We ran DFT (PBEsol) on FeNiSe<sub>2</sub> [P-3m1] and found that its elastic constant C13 is 102.3 GPa, its elastic constant C33 is 236.8 GPa, its elastic constant C44 is 33.72 GPa, its Poisson's ratio (Hill average) is 0.366, its longitudinal speed of sound in a polycrystal is 5.102 km/s and its transverse speed of sound in a polycrystal is 2.347 km/s.